{"formula": "Co₃PtGe₄", "sg": "C2/m, monoclinic", "xc": "LDA", "remark": "doubtful: it includes the strain energy of another functional's geometry", "ΔE_f [eV/atom]": -0.33}
{"formula": "Cs₄CdIn₂Cl₁₂", "sg": "R3̄m, rhombohedral", "xc": "PET-OMAD-S (machine-learned potential)", "Voigt–Reuss–Hill shear modulus [GPa]": 9.34, "Young's modulus (Voigt–Reuss–Hill average) [GPa]": 23.75, "stiffness matrix element C11 [GPa]": 35.26, "stiffness matrix element C12 [GPa]": 11.67, "stiffness matrix element C13 [GPa]": 9.53, "stiffness matrix element C33 [GPa]": 25.92}
{"formula": "SiGe₄", "sg": "R3̄m, rhombohedral", "case": "+1% biaxial strain in the (11-20) plane", "xc": "HSE06", "mean atomic volume [Å^3/atom]": 22.6}
{"formula": "PdTlSe", "sg": "C2/m, monoclinic", "xc": "PET-OMat-S (machine-learned potential)", "ΔE_f [eV/atom]": -0.36}
{"formula": "ScTe", "sg": "P6₃/mmc, hexagonal", "case": "-1% biaxial strain in the (0001) plane", "xc": "r2SCAN", "computed band gap E_g [eV]": 0.00}
{"formula": "VNb₂Cr₂N₅", "sg": "Imm2, orthorhombic", "xc": "HSE12", "net magnetic moment μ [μB/atom]": 0.56}
{"formula": "ScMn₂Ga₄", "sg": "I4/mmm, tetragonal", "xc": "HSE06", "remark": "doubtful", "K_0 [GPa]": 70}
{"formula": "CrB", "sg": "Cmcm", "case": "+1.5% shear strain between [001] and [100]", "xc": "PET-OMat-S (machine-learned potential)", "elastic strain energy [meV/atom]": 1.502, "shearing stress [GPa]": 3.936}
{"formula": "TlNO₂", "sg": "P3₁21, trigonal", "case": "+2.4% biaxial strain in the (0001) plane", "xc": "r2SCAN", "CBM effective mass [m₀]": 1.20}
{"formula": "cotunnite-type CaF₂", "xc": "PET-MAD-S 1.6+D3(BJ) (machine-learned potential)", "K_0 [GPa]": 89, "measured": "bulk modulus 74 GPa (α-PbCl2 type, high-pressure phase, extrapolated to zero pressure)"}
{"formula": "K₂Cu", "sg": "P6/mmm, hexagonal", "xc": "BLYP", "electronic density of states near the Fermi level (within about 0.2 eV) [states/eV per atom]": 0.395, "mean Fermi speed [10⁵ m/s]": 6.346}
{"formula": "tetragonal CaTiO₃ perovskite", "case": "+0.75% uniaxial strain along [110]", "xc": "HSE06", "remark": "doubtful", "CBM effective mass [m₀]": 0.77}